Computed values

hexagonal ZnSe, point defect Sn_Zn, 1 in 18 | SevenNet-0 (machine-learned potential) | substitution energy 1.22 eV
In₅AlAs₂Sb₄ [P1, #1], point defect P_Sb (site 2 of 4), 1 in 12 | HSE06 (remark: doubtful: it includes the strain energy of another functional's geometry) | substitution energy -0.15 eV
MgYAg₆ [C2/m, #12], point defect Lu_Y, 1 in 4 | HSE06 | substitution energy 0.03 eV
Ti₃C₂O [C2/m, #12], point defect Sn_Ti (site 1 of 2), 1 in 18 | HSE06 | substitution energy 6.42 eV
VTaO₄ [I4̄m2, #119], point defect Ni_V, 1 in 5 | HSE06 | substitution energy 3.73 eV
MnSe [Pmm2, #25], point defect Ag_Mn (7-fold site), 1 in 12 | PBEsol | substitution energy 0.51 eV
ZrAuGe₂ [C2/m, #12], point defect Hg_Au, 1 in 8 | HSE06 (remark: doubtful: it includes the strain energy of another functional's geometry) | substitution energy 0.47 eV
MgNi₄Zn [F4̄3m, #216], point defect Ga_Zn, 1 in 4 | r2SCAN | substitution energy -0.23 eV
Ge₃Zr₂TiO₉ [P3, #143], point defect B_Ge (site 2 of 3), 1 in 9 | HSE06 | substitution energy 0.59 eV
Cd₃Hg₃Se₂Te₄ [P1, #1], point defect Bi_Te (4-fold site), 1 in 8 | BLYP (remark: doubtful: it includes the strain energy of another functional's geometry) | substitution energy 1.08 eV
In₄Au₃SnBi [P3m1, #156], point defect Cd_In (site 2 of 4), 1 in 16 | r2SCAN | substitution energy 0.06 eV
Pd5Sn2 [C2/c], Bi substituting for Sn, 1 in 8 | r2SCAN-L (remark: doubtful: it includes the strain energy of another functional's geometry) | substitution energy 0.84 eV
SnGeSi₄ [P3m1, #156], point defect Ga_Sn (next to 1 Ge and 3 Si), 1 in 6 | PBEsol (remark: doubtful) | substitution energy -0.22 eV
Y₅Pd₄In [P4/mmm, #123], point defect Ca_Y (14-fold site), 1 in 20 | HSE06 (remark: doubtful) | substitution energy 0.35 eV
hexagonal GaS, point defect Fe_Ga, 1 in 16 | rVV10 (remark: doubtful) | substitution energy 1.79 eV
Ag2AsS3 [Cm], Te substituting for S (next to 2 Ag and 2 As), 1 in 15 | LDA (remark: doubtful: it includes the strain energy of another functional's geometry) | substitution energy 0.64 eV
ilmenite-type ZnSiO₃, point defect Ge_Zn, 1 in 8 | r2SCAN | substitution energy 2.90 eV
Hg3Zn2Te5 [Cm], Bi substituting for Te (site 4 of 5), 1 in 15 | r2SCAN+D3(BJ) | substitution energy 1.58 eV
HfZrCN [P3m1, #156], point defect Ta_Hf (next to 6 C), 1 in 8 | r2SCAN+SOC (remark: doubtful: it includes the strain energy of another functional's geometry) | substitution energy 0.34 eV
Mg₂Cd₃S₄Se [Imm2, #44], point defect P_S (site 2 of 4), 1 in 20 | SevenNet-0 (machine-learned potential) | substitution energy 1.64 eV
PtAg₄ [R3̄m, #166], point defect Au_Ag (next to 12 Ag), 1 in 28 | TM (remark: doubtful: it includes the strain energy of another functional's geometry) | substitution energy -0.17 eV
CoNiB [Fdd2, #43], point defect Fe_Co, 1 in 8 | PBEsol | substitution energy 0.29 eV
Y2RhSi3 [P63/mmc], Ca substituting for Y (next to 12 Si), 1 in 8 | r2SCAN | substitution energy 1.06 eV
Ca₃CoIn₃Sn₂ [P6̄2m, #189], point defect Mg_Sn, 1 in 6 | SCAN+rVV10 (remark: doubtful: it includes the strain energy of another functional's geometry) | substitution energy 1.07 eV